Calculations on the reaction Mo(CH2CHCH2)Cp(CO)2* → Mo(CH2CHCH2)Cp(CO)* + CO* on Mo(110) precovered with 1.7 CH2CHCH2 per nm² (1.75 nm² surface supercell) with harmonic transition-state theory on optB88-vdW//rev-vdW-DF2 (remark: the same calculation in rev-vdW-DF2 missed its lab check on clean surfaces' barriers; an adsorbed state may be short-lived; may be too fast, as any rise to the separated fragments isn't counted) yield a log10 of the forward rate constant in s⁻¹ (200 °C) of 11.4, a log10 of the forward rate constant in s⁻¹ (300 °C) of 11.7 and a log10 of the forward rate constant in s⁻¹ (400 °C) of 11.9.

Calculations on Te_{C} in 4H-SiC (4H, C(k) site, q = +2, free-carrier scattering neglected, directionally averaged) with HSE06 (partly with r2SCAN force constants) + T-matrix and Boltzmann transport (remark: the same calculation in r2SCAN missed its lab check on dopants that give free carriers; the defect's scattering is probably a little low; from a small supercell, whose images affect the defect strongly) yield a threshold defect concentration (lowering the lattice thermal conductivity at 300 K by 10%) of 1e+18 cm⁻³ and a threshold defect concentration (lowering the lattice thermal conductivity at 300 K by 50%) of 3e+19 cm⁻³.

Calculations on Cu_{Si} in quartz (SiO₂) in P3₂21 (spin-2 center in the +1 charge state, symmetry close to C2) with DD-PBE0 on HSE06 geometries (remark: a lower, rearranged state exists) yield a net spin on all the Cu atoms of 0.98 electrons, a net spin on all the O atoms of 3.04 electrons and a net spin on all the Si atoms of -0.02 electrons.

Calculations on the Bi_{Si}–Zn_{Si} complex in Si-I (total spin moment of 1 μB in the 0 charge state and 0 μB in the -1 charge state) with hybrid DFT (HSE06) (remark: such energies were too low in their lab check) yield a vertical emission energy if radiative (electron capture at charge 0) of 0.71 eV, a vertical photoionization energy (electron release from charge -1) of 0.93 eV, a vertical emission energy if radiative (hole capture at charge -1) of 0.21 eV and a vertical photoionization energy (hole release from charge 0) of 0.42 eV.

With LAK on r2SCAN geometries, we obtain for an O atom (neighbours Ga at 1.92 Å (which has 4 O), Ga at 1.97 Å (5 O), In at 2.20 Å (6 O), In at 2.26 Å (5 O); 2.93 Å from the defect) at interstitial H (charge -1; as H on metal; nearest metals In at 1.9 Å, In at 1.9 Å, Ga at 2.7 Å, Zn at 3.0 Å and Zn at 3.0 Å) in amorphous 3:1:1 indium-gallium-zinc oxide (remark: such values missed their lab check; a learned potential made the glass; usually not the lowest form at this charge; includes a lasting rearrangement of the glass) a quadrupole coupling C_Q of ¹⁷O of -1.99 MHz and a field-gradient asymmetry η of 0.53.

Calculations on O/TiN(111) (Ti-terminated, clean), single adatom with r2SCAN+rVV10 (remark: this method missed its lab check on barriers; the program warned about an electronic state; the slab's magnetism may be an artefact) yield a hopping diffusion barrier in the easiest direction of 0.601 eV.

Calculations on the reaction B-C + H2 → B-H + H-C of one molecule with one B-C bond in SiBCN (amorphous, 8 at% H, model formula Si₂₈B₂₄N₅₄C₈H₁₀) (single bond of length 1.64 Å chosen for a low saddle-point energy, nearest neighbours 1 N and 2 C for the attacked B, 2 B and 2 Si for the leaving C, angles to the bond at the latter 91°, 117° and 121°) with r2SCAN on r2SCAN+rVV10 geometries (remark: the same calculation in r2SCAN+rVV10 missed its lab check on reaction energies; the glass is a bond-switching model; this glass's gap and easiest reactions may be those of defects) yield a reaction energy (from the free gas and the empty glass, negative if favourable) of -1.03 eV.

Calculations on Ru(0001) slab, initially bare, with S surface coverage of 4.0 atoms per square nanometre (surface unit cell of 0.76 nm²) with r2SCAN+rVV10 (remark: from a provisional projection) yield a mean ICOHP of the intact back bonds to Ru before the modification (surface Ru bonded to 1 S of the added atoms) of -1.57 eV and a mean ICOHP of the intact back bonds to Ru after the modification (surface Ru bonded to 1 S of the added atoms) of -1.48 eV.

Calculations on the gas-phase reaction WOI → WO + I with RPBE//PBE0-D3(BJ) (remark: not checked against measurements; spin-orbit coupling is treated only roughly; a ground state's spin is unsure) yield a reaction enthalpy at 298 K of 293.1 kJ/mol.

With r2SCAN+rVV10, we obtain for a regular Si-O bond near the interface of SiO2 on Si0.75Ge0.25(001) strained to Si (0.6 Å into the Si0.75Ge0.25 from interface 1, total charge 0, reaction: Si-O + H2O → Si-OH + H-O) (remark: one path at one site in one model; the products have a lower arrangement; not checked against measurements) a reverse barrier of 0.21 eV and a reaction energy (final less initial state) of 1.44 eV.

Calculations on the reaction O-H* + SiMe3(NMe2) → O-SiMe3* + HNMe2 (SiMe3(NMe2) = (dimethylamino)trimethylsilane) on aminated monoclinic HfO₂(001) surface with 3.8 NH₂ and 3.8 OH groups per nm² (all in bridging sites) (1.06 nm² surface unit cell, gas-phase pressure of 10 Pa) with transition-state theory on optB88-vdW//r2SCAN+rVV10 (remark: r2SCAN+rVV10 missed its lab check on sticking probabilities; a lower path may exist; the slab has a lower form; with estimated vibrations) yield a log10 of the net rate per site in s⁻¹, ignoring competing reactions (150 °C) of -18.5, a log10 of the net rate per site in s⁻¹, ignoring competing reactions (250 °C) of -15.4, a log10 of the net rate per site in s⁻¹, ignoring competing reactions (350 °C) of -13.3 and a log10 of the net rate per site in s⁻¹, ignoring competing reactions (450 °C) of -11.8.

With r2SCAN+rVV10, we obtain for SiMe3(OH) adsorbed on bare anatase TiO2(101) (0.86 intact molecules per nm²) a shortest bond from adsorbate O to surface Ti of 2.20 Å, a shortest hydrogen bond (O-H···O, from the adsorbate's H to the acceptor) of 2.29 Å, a largest change in Si-O bond length on adsorption of 0.045 Å, a largest change in Si-C bond length on adsorption of -0.014 Å and a largest change in O-H bond length on adsorption of 0.013 Å.

Calculations on an O atom (bonded to 3 In and 1 Zn; 3.39 Å from the defect) at interstitial H (charge -1; as a hydroxyl; nearest metals In at 2.7 Å, In at 2.8 Å, In at 2.9 Å, Ga at 2.9 Å and Ga at 2.9 Å) in amorphous 2:1:1 indium-gallium-zinc oxide with DFT (r2SCAN) (remark: not checked against measurements; a learned potential made the glass; metals trap two of the electrons, and in HSE06 such forms are almost never as stable as charge +1; includes a lasting rearrangement of the glass; without the cell's charged background, about 0.2 eV higher per unit of positive charge; with the core hole its sign may differ) yield an initial-state O 1s binding-energy shift (relative to its element's mean in the defect-free film) of 0.06 eV and an initial-state O 1s binding-energy shift (relative to the same atom without the defect) of -0.04 eV.

With HISS, we obtain for interstitial H near the interface of Al2O3 on As-terminated In0.5Ga0.5As(001) (0.3 Å into the amorphous Al2O3 from interface 2, the lower As-terminated (001) face of In0.5Ga0.5As against Al2O3, bonded to 1 O at charge +1, bonded to 2 Al at charge -1) (remark: one site in one model; includes a wider rearrangement of the stack; its depth differs with its charge; the same calculation in HSE06 missed its lab check) a transition level above valence band of In0.5Ga0.5As (+1/-1) of 0.71 eV.

Calculations on the Si–N bond-breaking reaction between HF₂⁻ and Si(NH₂)₂-NH in the Si3N4 model ring Si(NH₂)₂NH(SiH₂NH) under aqueous conditions (plus 3 explicit H2O, etchant conc. 1 M, proceeding associatively on a path other than the lowest found) with PBE0-D3(BJ)/SMD//B3LYP-D4 (remark: this method missed its lab check; ωB97M-V's Si-N barriers are far below those from measured etch rates) yield a Gibbs energy barrier at 25 °C (largest rise from the reactants or any minimum reached first) of 41.4 kJ/mol.

With ωB97X-D3(BJ), we obtain for the pre-reactive complex in the gas-phase reaction of MoOF₄ with SiCl(OSiH₃)₃ to give MoOClF₃ and SiF(OSiH₃)₃ (singlet; second reactant: a molecular model of a chloride; surface modeled: silica) a Si-F distance (bond that the reaction forms) of 3.09 Å and a Si-F Mayer bond order (bond that the reaction forms) of 0.00.

Calculations on an isolated Co⁰–Cs⁰ atom pair (lowest potential curve found, separated-atom asymptote set to zero) with scalar-relativistic ωB97M-V (remark: not checked against measurements) yield an interaction energy (1.3 Å apart) of 38.11 eV, an interaction energy (1.4 Å apart) of 24.33 eV, an interaction energy (1.5 Å apart) of 15.52 eV, an interaction energy (1.6 Å apart) of 9.921 eV, an interaction energy (1.8 Å apart) of 4.104 eV and an interaction energy (2 Å apart) of 1.569 eV.

With PBE0-D3(BJ)/SMD//B3LYP-D4 with 12 explicit outer waters, we obtain for the aqueous-phase conversion of [Zn(C₃H₃O₄)(H₂O)₅]⁺ to [Zn(C₃H₂O₄)(H₂O)₄] with release of H₂O and H⁺ (ligand, in any protonation state: malonate) (remark: the same calculation in ωB97M-V/SMD missed its lab check; the method's mean absolute error on like measurements is 2.2 log units) a pKa at 25 °C of 0.0.

Calculations on an O atom (bonded to 3 In and 1 Zn; 3.36 Å from the defect) at interstitial H (charge -1; as H on metal; nearest metals In at 1.8 Å, In at 2.0 Å, Ga at 3.2 Å, In at 3.3 Å and Zn at 3.5 Å) in amorphous 10:1:1 indium-gallium-zinc oxide with DFT (r2SCAN) (remark: such values missed their lab check; a learned potential made the glass; usually not the lowest form at this charge) yield a quadrupole coupling C_Q of ¹⁷O of 1.70 MHz and a field-gradient asymmetry η of 0.56.

With r2SCAN+rVV10//rev-vdW-DF2, we obtain for the process 2 VF₅(cr) → V₂F₁₀(g) (chain structure, space group Pnma, 8 formula units per primitive cell) (remark: the same calculation in rev-vdW-DF2 missed its lab check on differences between like compounds) a static sublimation energy (no vibrations) of 84.1 kJ/mol and a sublimation enthalpy at 298 K (estimated as the static energy minus 2RT) of 79.1 kJ/mol.

With optB88-vdW//rev-vdW-DF2, we obtain for the elementary step Ta(CH₃)* + H* → Ta* + CH₄* on TaSi₂(101̄2) with Si termination (remark: this method puts whole depositions too far uphill) a reaction energy (each species adsorbed separately) of 0.59 eV.

Calculations on the Σ11 (113)[1-10] symmetric tilt grain boundary in bcc Ta with PBEsol + Landauer transport (remark: the same calculation in r2SCAN missed its lab check) yield a specific resistance of 0.697 fΩ m², a mean electron reflection probability of 55.5 % and a Landauer conductance per area of 0.7965 ×10¹⁵ S/m².

With rev-vdW-DF2//r2SCAN+rVV10, we obtain for the reaction Sc* + 3 F* + Al(CH3)3(g) → Sc vacancy + ScF2(CH3)(g) + AlF(CH3)2(g) at a top Sc atom (originally bonded to 5 F) on ScF₃(100) slab at its fivefold-coordinated site (surface unit cell of 1.62 nm²) (remark: r2SCAN+rVV10 missed its lab check on which materials etch; the vacancy's form may be peculiar to r2SCAN+rVV10) an overall reaction energy per atom removed of 5.56 eV.

With B2GP-PLYP-D3(BJ)//ωB97X-D3(BJ), we obtain for gaseous ZrF3 (name: zirconium trifluoride) a vertical ionization energy of 8.19 eV.